Simulation summary

Q: What does DFT-LDA give for CuIn2 in Fm-3m?
A: The density of states within about 0.2 eV of the Fermi energy is 0.322 states/eV per atom and the average vF is 13.04 10⁵ m/s.

Q: What does optPBE-vdW give for AlGeMn2 in I4mm (uniaxial [110] strain of -1%) (remark: doubtful: the average over energy may be far from the value at the Fermi level itself, and can even change the other way)?
A: The density of states within about 0.2 eV of the Fermi energy is 0.684 states/eV per atom.

Q: What does HSE06 hybrid DFT give for CoRu7 in Fm-3m?
A: The density of states within about 0.2 eV of the Fermi energy is 0.785 states/eV per atom, the shear modulus (VRH average) is 225.5 GPa, the Young's modulus (Voigt–Reuss–Hill average) is 555.7 GPa, the C11 is 574.4 GPa, the C12 is 231.2 GPa and the C44 is 270.8 GPa.

Task: estimate the AM05 result for Nb2Sb3Si in P-4m2.
Answer: density of states within about 0.2 eV of the Fermi energy 0.356 states/eV per atom

Q: What does DFT-LDA give for Hf3TiRh2 in P4mm?
A: The density of states within about 0.2 eV of the Fermi energy is 0.676 states/eV per atom.

Q: What does r2SCAN meta-GGA give for Cu3IrTi4 in P4mm?
A: The density of states within about 0.2 eV of the Fermi energy is 0.670 states/eV per atom.

Q: What does r2SCAN meta-GGA give for BaBi2In4 in C2/m?
A: The density of states within about 0.2 eV of the Fermi energy is 0.507 states/eV per atom, the shear modulus (VRH average) is 12.10 GPa, the Young's modulus (Voigt–Reuss–Hill average) is 31.91 GPa, the Poisson's ratio (Voigt–Reuss–Hill average) is 0.318, the polycrystalline longitudinal sound velocity is 2.454 km s⁻¹ and the transverse wave speed cT in a polycrystalline solid is 1.268 km s⁻¹.

Q: What does DFT (PBEsol) give for AlAsGa2Sb2 in P3m1 (+2.25% uniaxial deformation along [0001], cell otherwise fixed)?
A: The density of states within about 0.2 eV of the Fermi energy is 0.036 states/eV per atom, the strain energy per atom is 4.700 meV atom⁻¹ and the uniaxial tensile stress (negative in compression) is 2.457 GPa.